Computed values

Within HSE06, PuRb₃F₆ in P2₁/c is found to have a theoretical smallest valence-to-conduction band separation at the same k-point of 3.49 eV.